Calculated properties

When B1 Be1 Si1 (space group F-43m) (on the lattice of BeAlB) is calculated with HISS, the electronic density of states near the Fermi level (within about 0.2 eV) is 0.307 states/eV per atom and the ⟨v<sub>F</sub>⟩ is 11.32 10⁵ m/s.

When In2 Ni1 Pd1 Ti2 Zn2 (space group P-4m2) (on the lattice of Zr2PdNiZn2In2) is calculated with r²SCAN, the electronic density of states near the Fermi level (within about 0.2 eV) is 0.525 states/eV per atom.

When Ag3 Au2 (space group C2/m) is calculated with r²SCAN+D3(BJ)+SOC, the electronic density of states near the Fermi level (within about 0.2 eV) is 0.247 states/eV per atom.

We ran GAM on KBaV2O6 (space group Fm-3m) (on the lattice of KBaTa2O6) and found that its electronic density of states near the Fermi level (within about 0.2 eV) is 0.234 states/eV per atom, its spin polarisation near the Fermi level is 96.04 % and its largest local magnetic moment (spin contribution) is 0.804 Bohr magnetons.

When C1 Ta2 Zr1 (space group Cmmm) (+2% biaxial strain in the (001) plane, other dimensions held) is calculated with PBEsol, the electronic density of states near the Fermi level (within about 0.2 eV) is 0.540 states/eV per atom, the ⟨v<sub>F</sub>⟩ is 3.434 10⁵ m/s, the energy difference ΔE with respect to the unstrained lattice is 18.53 meV per atom and the average in-plane stress (σ<sub>xx</sub> + σ<sub>yy</sub>)/2 (tensile > 0) is 8.812 GPa.

We ran LDA on Sb1 Sc4 Te4 (space group C2/m) and found that its electronic density of states near the Fermi level (within about 0.2 eV) is 0.367 states/eV per atom.

When C1 Ge4 Si1 Sn2 (space group Fmm2) (+0.8% uniaxial strain along [001]) is calculated with PBEsol, the electronic density of states near the Fermi level (within about 0.2 eV) is 0.054 states/eV per atom, the energy difference ΔE with respect to the unstrained lattice is 0.385 meV per atom and the axial stress under uniaxial loading (tensile positive) is 0.703 GPa.

When C1 Ge4 Sn1 (space group I-4m2) (+1.5% biaxial strain in the (001) plane) is calculated with MS2 (remark: doubtful: the average over energy may be far from the value at the Fermi level itself, and can even change the other way), the electronic density of states near the Fermi level (within about 0.2 eV) is 0.178 states/eV per atom.

When Au1 Ba1 Sn1 (space group P6<sub>3</sub>/mmc) (+1.5% biaxial strain in the (11-20) plane, other dimensions held) is calculated with PBEsol+D3(BJ), the electronic density of states near the Fermi level (within about 0.2 eV) is 1.027 states/eV per atom.

When niobium trialuminide (NbAl<sub>3</sub>) (space group P4/mmm) is calculated with BEEF-vdW, the electronic density of states near the Fermi level (within about 0.2 eV) is 0.446 states/eV per atom and the ⟨v<sub>F</sub>⟩ is 5.774 10⁵ m/s.

When tellurium (Te) (space group Pm-3m) (at 3 GPa) is calculated with MS-PBEl, the electronic density of states near the Fermi level (within about 0.2 eV) is 0.521 states/eV per atom, the ⟨v<sub>F</sub>⟩ is 16.62 10⁵ m/s, the isotropically averaged Drude plasma energy is 11.29 eV and the directionally averaged resistivity–mean free path product is 6.448 10⁻¹⁶ Ω m².

When Pd3 Sr2 (space group Immm) is calculated with rev-vdW-DF2+U, the electronic density of states near the Fermi level (within about 0.2 eV) is 0.358 states/eV per atom.